Simulation summary

| compound | symmetry | case | method | remark | result |
|---|---|---|---|---|---|
| amorphous-phase In₂O₃ | - | O atom (bonded to 4 In; 3.97 Å from the defect) at an O vacancy holding one H (charge +1; as H on metal; the missing O was bonded to 4 In; nearest metals In at 1.9 Å, In at 2.2 Å, In at 2.2 Å, In at 2.7 Å and In at 3.4 Å) | LAK on r2SCAN geometries | such values missed their lab check; a learned potential made the glass | quadrupole coupling C_Q of ¹⁷O -0.92 MHz |
| polar Pca2₁ Hf₀.₅Zr₀.₅O₂ containing Sr on 3.12% of cation sites together with compensating O-site vacancies on 1.56% of O sites | - | (111) film with εxx = εyy = -3% in the film plane, one Zr₁₆Hf₁₅SrO₆₃ SQS supercell, homogeneous reversal via space group Pbcm, O atoms traversing the cation planes | HSE06 on r2SCAN+rVV10 geometries | not checked against measurements | switching barrier 142.1 meV per formula unit |
| TaF₅* on Al₃Ta(110) (Al-terminated) with 17.9 Ta per nm² pre-adsorbed | - | surface cell area 1.4 nm² | rev-vdW-DF2 | this method missed its lab check on clean surfaces; an adsorbed state may be short-lived; it may split as it lands | adsorption energy (negative if bound) -4.47 eV; change in adsorption energy from the clean surface (positive if weaker) -2.26 eV |
| bare monoclinic-phase ZrO₂ (1̄11) substrate | - | O atom (bonded to H and O, and to Zr of the surface; donating an H bond to O) of intact adsorbed H2O2, at a coverage of 0.75/nm² | HSE06 ΔSCF on r2SCAN+rVV10 geometries | its lab check passed, but had no case like this; at best metastable, as a reacted form is lower; less sure, as electrons probably drifted into a level that the hole pulls down | core-level O 1s binding energy (from the vacuum level of the adsorbate-free surface, calibrated to one measured line) 538.56 eV; core-level O 1s binding-energy shift (relative to the substrate's own line) 3.38 eV |
| SiH₃CH₃* → SiH₂CH₃* + H* on Co-precovered, Si-terminated CoSi₂(111) (5.4 Co/nm²) | - | surface cell area 1.12 nm² | rev-vdW-DF2 | the saddle has no imaginary mode on a rigid slab | Si-H distance in the transition state (breaking bond) 2.18 Å; net Bader charge on the adsorbate in the transition state -0.04 e; zero-point correction to the forward barrier -0.01 eV |
| 3-layer stack of WSi2N4 in AbBcBbA CaAbAaC AcCbCcA stacking | - | site order: bottom to top, uppercase = anion | optB86b-vdW | not checked against measurements; this method probably binds layers somewhat too strongly | interlayer binding energy (per interface) 28.77 meV/Å² |
| zinc-blende AlAs | F-43m | Te on As's site next to interstitial H, charge 0 | r2SCAN meta-GGA | - | Bader charge of Al (one atom 0.7 Å from the defect's centre) 2.04 e; Bader charge of As (mean over 3 atoms 2.5 Å from the defect's centre) -2.00 e; Bader charge of Al (mean over 3 atoms 3.9 Å from the defect's centre) 2.01 e; Bader charge of Al (mean over 3 atoms 4.2 Å from the defect's centre) 1.98 e; Bader charge of As (mean over 3 atoms 4.7 Å from the defect's centre) -1.98 e; Bader charge of As (one atom 4.8 Å from the defect's centre) -1.99 e |
| Ga-As cleavage by aqueous acetic acid in a Ga(OH)₂(H₂O)-AsH₂ cluster representing GaAs | - | 3 additional explicit H₂O, etchant at 1 mol L⁻¹, path starting with binding of the new group at the metal center | ωB97M-V/SMD//B3LYP-D4 | this method missed its lab check; the change with temperature is unreliable; the metal has fewer neighbors than in many solids, so may react far more easily than its film; the metal may hold too few waters; ωB97M-V's barriers on metals are below measured ones | Gibbs energy barrier at 80 °C (largest rise from the reactants or any minimum reached first) 78.2 kJ/mol; log10 of the Eyring rate per bond in s⁻¹ (80 °C, 1 mol/L of etchant) 1.3 |
| the second intermediate in the aqueous cleavage of the Si-As bond of SiH2(OH)-AsH2 (a cluster model of arsenic-doped silicon) by OH⁻ with N(CH3)4⁺ | - | 3 further explicit waters, etchant at 1 mol/L, its parts already together, associative path; at this point: with the bond broken and a new group on the center | ωB97M-V/SMD//B3LYP-D4 | - | intrinsic atomic orbital charge on the central Si 1.38 e; intrinsic atomic orbital charge on the leaving As -0.62 e |
| orthorhombic TiSi₂ | #70 | Sᵢ defect, alternative low-energy site, S kicks out a host Si atom and occupies its site, coordinated by 5 Ti and 7 Si, 0.06 Å from the nearest ideal Si position, with host Si displaced off-lattice | r2SCAN meta-GGA | - | shortest S-Ti distance 2.49 Å; shortest S-Si distance 2.61 Å |
| gaseous MnMe2 | - | name: dimethylmanganese | binary-encounter-Bethe (BEB) theory on G0W0 levels//ωB97X-D3(BJ) | not checked against measurements | total electron-impact ionization cross section at 10 eV 0.207 Å²; total electron-impact ionization cross section at 12 eV 0.738 Å²; total electron-impact ionization cross section at 15 eV 2.06 Å²; total electron-impact ionization cross section at 20 eV 4.43 Å²; total electron-impact ionization cross section at 30 eV 7.63 Å²; total electron-impact ionization cross section at 50 eV 10.1 Å² |
| non-crystalline In-Ga oxide of metal composition In:Ga = 2:1 | - | O atom (neighbours Ga at 2.07 Å (which has 6 O), In at 2.11 Å (6 O), In at 2.14 Å (6 O), In at 2.42 Å (7 O); 3.67 Å from the defect) at an O vacancy (charge +2; the missing O was bonded to 2 In and 2 Ga; nearest metals In at 1.8 Å, Ga at 2.1 Å, In at 2.2 Å, Ga at 2.6 Å and Ga at 3.4 Å) | HSE06 on r2SCAN geometries | such values missed their lab check; a learned potential made the glass; includes a lasting rearrangement of the glass | quadrupole coupling C_Q of ¹⁷O -2.00 MHz; field-gradient asymmetry η 0.79 |
| the gas-phase dissociative electron attachment e⁻ + Co(acac)(CO) → Co(CO) + acac⁻ | - | acac: acetylacetonato | PBE0-D3(BJ)//ωB97X-D3(BJ) | not checked against measurements | thermochemical threshold energy at 0 K 1.85 eV |
| O-covered Mo(110) (2×1, 0.5 ML, threefold hollows) | - | band of the antisymmetric C-H stretch of CH3 bonded to N (3 modes per cell) at the reacting site after the step SiMe3(NMe2) → SiMe3* + NMe2*, cell area 1.1 nm² | rev-vdW-DF2 | not checked against measurements; the product may have lower forms | infrared intensity (per cell, field normal to the surface) 6.3 km/mol |
| gaseous SiH3(CH2SiMe3) | - | name: (trimethylsilylmethyl)silane | G0W0@ωB97X-D3(BJ)//ωB97X-D3(BJ) | - | binding energy of occupied level 1 (counted from the highest, with levels of like energy grouped) 10.5 eV; binding energy of occupied level 2 (counted from the highest, with levels of like energy grouped) 10.9 eV; binding energy of occupied level 3 (counted from the highest, with levels of like energy grouped) 12.0 eV; binding energy of occupied level 4 (counted from the highest, with levels of like energy grouped) 12.1 eV; binding energy of occupied level 5 (counted from the highest, with levels of like energy grouped) 12.6 eV; binding energy of occupied level 6 (counted from the highest, with levels of like energy grouped) 13.6 eV |
| amorphous 3:1:2 indium-gallium-zinc oxide | - | In atom (with a share of the trapped electrons; neighbours O at 2.06, 2.09 and 2.15 Å; nearest metal In at 2.92 Å; 1.46 Å from the defect) at an O vacancy (charge 0; the missing O was bonded to 3 In and 1 Ga; nearest metals In at 1.5 Å, Ga at 1.8 Å, In at 2.3 Å, In at 2.4 Å and Zn at 3.0 Å) | r2SCAN ΔSCF | not checked against measurements; a learned potential made the glass; it may ionize in a larger cell | core-level In 3d binding-energy shift (relative to its element's mean in the defect-free film) -0.20 eV |
| reaction 3 Al(CH3CH(CH2)CH3)3(g) + 2 NiCp(NO)(g) → Ni2Al3(s) + 2 CpH(g) + 9 CH3C(CH2)CH3(g) + 7/2 H2(g) + 2 NO(g) | - | - | ωB97M(2) with measured sublimation enthalpies and rev-vdW-DF2's formation energy of the solid | the same calculation in ωB97M-V missed its lab check | reaction enthalpy at 298 K 5.59 eV |
| reaction [Sb(OH)₃] + C₁₀H₁₆N₂O₈ ⇌ [Sb(C₁₀H₁₃N₂O₈)] + 3 H₂O in aqueous solution | - | ligand, in any protonation state: ethylenediaminetetraacetate | LC-ωPBE-D3(BJ)/SMD//B3LYP-D4 with no outer waters | not checked against measurements, and ωB97M-V/SMD's mean absolute error on binding constants is 9.3 log units | log10 of the equilibrium constant at 25 °C 14.4 |
| fcc Ir(111)/Ir(111) interface with 3.5 × 10¹⁴ H atoms/cm² between the two sides | - | stacking from bottom to top, close-packed rows parallel, leads aligned | LAK + Landauer transport | the same calculation in r2SCAN missed its lab check on sharp joins of pure metals; an idealized interface | specific resistance 0.163 fΩ m²; mean electron reflection probability 23.3 %; Landauer conductance per area 1.427 ×10¹⁵ S/m² |
| aqueous ionization of [Fe(C₂H₇O₇P₂)(H₂O)₅]⁺ to [Fe(C₂H₆O₇P₂)(H₂O)₄] and H⁺ accompanied by H₂O loss | - | ligand, in any protonation state: 1-hydroxyethane-1,1-diphosphonate | ωB97M-V/SMD//B3LYP-D4 with 12 explicit outer waters | this method missed its lab check; the method's mean absolute error on like measurements is 1.6 log units | pKa at 25 °C 0.4; standard Gibbs energy of reaction at 25 °C 2.2 kJ/mol |
| O vacancy with added 2 H near the interface of SiO2 on the polar faces of 4H-SiC | - | 2.6 Å into a-SiO₂ from interface 1, SiO₂/4H-SiC(0001) (Si face) | HSE06 hybrid DFT | one site in one model; its rebonding leaves an atom further out short of a bond | net spin moment (charge state +2) 0.00 μB |
| diffusion of the pair of substitutional Cl and a vacancy on Si sites in bulk tetragonal WSi2 | - | - | r2SCAN meta-GGA | this method missed its lab check | migration barrier 1.57 eV |
| cubic ZnS | #216 | stretched along [100], otherwise unconstrained | r2SCAN meta-GGA | - | transverse strain (along [010], at 1% tensile strain) -0.4 %; transverse strain (along [010], at 2.5% tensile strain) -0.9 %; transverse strain (along [010], at 5% tensile strain) -1.8 %; transverse strain (along [010], at 7.5% tensile strain) -2.6 %; transverse strain (along [010], at 10% tensile strain) -3.3 %; transverse strain (along [010], at 12.5% tensile strain) -4.0 % |
| polar Pca2₁ HfO₂ containing Ca on 6.25% of cation sites together with compensating O-site vacancies on 3.12% of O sites | - | (111) film, -2% biaxial strain, Hf₃₀Ca₂O₆₂ SQS cell, homogeneous polarization switching via the tetragonal phase | HSE06 on r2SCAN+rVV10 geometries | not checked against measurements; the tetragonal structure is distorted | switching barrier 47.4 meV per formula unit |